Calculated properties

With vdW-DF-cx, we obtain for a (100)-oriented film of Pt5Ag6 (around 9 Å thick, {211} surface in the parent cubic setting, substitutional Pd on the outermost Pt sites) a work function of 4.83 eV.
With r2SCAN+SOC, we obtain for substitutional Lu on the Sc site (LuSc) in Heusler ScNi2In (1/8 substitution) a density of states within about 0.4 eV of the Fermi level of 0.653 states/eV per atom.
Calculations on an isolated sheet of rhombohedral chromium(III) iodide (1 layer thick) with MVS yield a net moment of 0.75 μB per atom.
With PBEsol, we obtain for a neutral missing As atom (VAs) (next to 4 Al) in InAl5As6 (space group C2, No. 5) (48 atoms per supercell) a calculated widest gap near the Fermi level of 0.585 eV and a calculated gap between filled and empty levels of 0.079 eV.
Calculations on MgS2 (space group Pa-3, No. 205) with PET-MAD-S 1.6 (machine-learned potential) yield a volume of 19.0 Å³ per atom.
With PBEsol, we obtain for Ta substituting for Zr in AgFeZr2F11 (space group C2/m) (1 in 4) a net spin moment of the cell of 7 μB and a largest spin moment on one atom of 3.354 μB.
With PBEsol, we obtain for Y3MnAl3Ge2 (space group P-62m, No. 189) a net moment of 0.18 μB per atom.
With HSE06, we obtain for substitutional In on the Ga site (InGa) in chalcopyrite copper gallium disulfide (1/8 substitution) a calculated widest gap near the Fermi level of 2.043 eV and a calculated gap between filled and empty levels of 2.043 eV. In the lab, undoped CuGaS2 (chalcopyrite, I-42d) shows a band gap of 2.43 eV (direct).
Calculations on the (10-11) surface of Ir2Rh (space group P-3m1) (11.0 Å film) with HISS yield a density of states within about 0.2 eV of the Fermi level of 0.816 states/eV per atom.
Calculations on the V5Ir (010) surface (space group Cmmm, No. 65) (18.7-Å-thick slab) with r2SCAN+SOC yield a work function of 4.77 eV.
Calculations on Ta10Nb2Ru3 (space group Cm, No. 8) with MACE-MPA-0 (machine-learned potential) yield a shear modulus (Hill average) of 84.42 GPa, a Young's modulus (Hill average) of 228.3 GPa, a highest zone-centre vibration of the computed cell of 216.4 cm⁻¹, an energy of mixing from Nb4Ru and Ta4Ru in the R-3m structure of -17.63 meV/atom, a Poisson's ratio (Hill average) of 0.352 and a longitudinal speed of sound in a polycrystal of 4.995 km/s.
Calculations on a (10-10)-oriented film of RuCoCu (approximately 9 Å thick, with Pd on the outermost Cu sites) with HSE06 yield a calculated band gap of 0.00 eV.
Calculations on the Au2SnBi (100) surface (space group Pmmn, No. 59) (6.6-Å-thick slab) with PET-OMAD-S (machine-learned potential) yield a surface energy of 0.66 J/m².
With r²SCAN, we obtain for LaY3Zr4O14 (space group R-3m, No. 166) a calculated band gap of 3.66 eV.
Calculations on a neutral missing Pt atom (VPt) in LaPtSbO6 (space group P312, No. 149) (54 atoms per supercell) with PBE0 yield a calculated widest gap near the Fermi level of 3.444 eV, a calculated gap between filled and empty levels of 0.000 eV, a net spin moment of the cell of 4 μB and a largest spin moment on one atom of 0.323 μB.
Calculations on neutral Te on the Co site (TeCo) in Sc5Co2Te (space group Fmmm, No. 69) (32-atom supercell, referenced to the pure elements) with PBEsol yield a defect formation energy of -1.03 eV.
With TASK, we obtain for Cl substituting for Br in a sheet of ZrS2Br2 (6.25% Cl) (remark: doubtful: the result may have an error that comes from the set-up or the analysis) an electron affinity of 4.24 eV.
With r2SCAN+SOC, we obtain for the Sr2PdAuIn4 (010) surface (space group Amm2, No. 38) (11.4-Å-thick slab) (remark: doubtful) a density of states within about 0.2 eV of the Fermi level of 0.519 states/eV per atom.
With PBEsol, we obtain for the (010) surface of Pt5Ni (space group Cmmm) (11.6 Å film) a work function of 5.72 eV.
Calculations on La7Ir3 (space group P6_3mc, No. 186) with r²SCAN yield a density of states within about 0.4 eV of the Fermi level of 1.021 states/eV per atom.
Calculations on substitutional Cd on the Al site (CdAl) (next to 4 Co and 4 Ni) in CoNi3Al4 (space group Pmmm, No. 47) (1/16 substitution) with r²SCAN yield a density of states within about 0.4 eV of the Fermi level of 0.505 states/eV per atom.
With PBEsol, we obtain for Ba2Y2LiCuSe6 (space group Pm, No. 6) a hole mass (harmonic mean over directions) of 0.753 m_e, a shear modulus (Hill average) of 27.45 GPa, a Young's modulus (Hill average) of 68.85 GPa, a highest zone-centre vibration of the computed cell of 392.1 cm⁻¹, an energy of mixing from BaYCuSe3 and BaYLiSe3 in the P21/m structure of -3.974 meV/atom and a Poisson's ratio (Hill average) of 0.254.
With r²SCAN, we obtain for neutral Mo on the Ta site (MoTa) (next to 1 Mo, 2 Ta and 5 W) in Ta2W4Mo (space group Cm, No. 8) (28 atoms per supercell) a density of states within about 0.4 eV of the Fermi level of 0.403 states/eV per atom.
Calculations on a neutral Ta-on-Al antisite in TaFe2Al (space group P4/mmm) (32-atom cell, from the pure elements) with OFR2 (remark: doubtful: it includes the strain energy of another functional's geometry) yield a defect formation energy of 1.01 eV.
With r²SCAN, we obtain for the UBi2O6 (11-20) surface (space group P-3m1, No. 164) (5.8-Å-thick slab) an ionization potential of 5.51 eV.
With r2SCAN+SOC, we obtain for substitutional P on the C site (PC) in Nb2CN (space group P6_3/mmc, No. 194) (1/8 substitution) a substitution energy of 0.31 eV.
Calculations on substitutional Te on the Bi site (TeBi) (site 2 of 2) in barium bismuth oxide (space group P-1, No. 2) (1/6 substitution) with PBEsol yield a lattice constant a of 6.110 Å, a lattice constant b of 6.110 Å, a lattice constant c of 6.143 Å, a mean distance from the doped site to its 6 nearest neighbours of 1.965 Å and a change in volume per atom of -0.104 %.
Calculations on P substituting for N (next to 5 Al and 1 Ga) in GaAl2N3 (space group P4/nmm) (1 in 24) with r²SCAN yield a lattice constant a of 2.934 Å, a lattice constant c of 12.49 Å, a mean distance from the doped site to its 6 nearest neighbours of 2.234 Å and a change in volume per atom of 3.872 %.
With HSE06, we obtain for substitutional Cr on the Fe site (CrFe) in ScFeGe (space group P4/nmm, No. 129) (1/8 substitution) (remark: doubtful: it includes the strain energy of another functional's geometry) a substitution energy of 0.28 eV.
Calculations on substitutional Co on the Si site (CoSi) in disilicon dinitride oxide (space group Cmc2_1, No. 36) (1/16 substitution) with HISS (remark: doubtful) yield a calculated widest gap near the Fermi level of 2.355 eV.
With vdW-DF, we obtain for substitutional Ir on the Nb site (IrNb) in cubic double perovskite strontium aluminum niobate (1/4 substitution) a net spin moment of the cell of 2 μB and a largest spin moment on one atom of 1.000 μB.
Calculations on the (100) surface of HgSe (space group Pmn21) (3.9 Å film) with r²SCAN yield an ionization potential of 5.26 eV. Experimentally, HgSe (F-43m) has an ionisation energy of 5.8 eV (photoelectric threshold).